Simulation summary

1. Ca2LaNi4Al2 in C2/m: r2SCAN La 5d electron count per atom (filled states) 2.3, occupied La 5d band center relative to the Fermi level -2.41 eV, La 4f electron count per atom (filled states) 0.2, occupied La 4f band center relative to the Fermi level -1.69 eV, Ni 3d electron count per atom (filled states) 9.0, occupied Ni 3d band center relative to the Fermi level -1.76 eV
2. LaMnO$_4$ in P2$_1$/c: r²SCAN+U C11 228 GPa, C12 60.3 GPa, C13 64.6 GPa, C22 179 GPa, C23 66.2 GPa, C33 164 GPa
3. BaSrZnTe$_3$ in Pnma: r²SCAN + spin-orbit coupling spin splitting of the valence band 0.00 meV, k-linear spin-splitting coefficient of the valence band 0.00 eV Å, conduction band spin-splitting energy 0.00 meV, linear spin-splitting coefficient of the conduction band 0.00 eV Å
4. Cs$_2$Be$_2$S$_3$ in C2/c: r²SCAN+rVV10 electron effective mass 1.20 m0
5. K$_4$P$_3$ in Cmcm: r²SCAN+rVV10 mean net atomic charge of K from Bader analysis 0.74 e, mean net atomic charge of P from Bader analysis -0.99 e
6. ordered SnTe$_{0.25}$S$_{0.75}$ in Pmn2$_1$: r²SCAN+rVV10 VB1–VB2 splitting 0.00 eV
7. MgPdAu$_4$ in C2/m: r2SCAN shortest Mg–Au bond length 2.86 angstrom, shortest Pd–Au bond length 2.86 angstrom
8. BaPdCu2Ga4 in R-3m: r2SCAN magnitude of C$_Q$(Cu) 1.21 MHz, highest ν$_{NQR}$(Cu) 0.605 MHz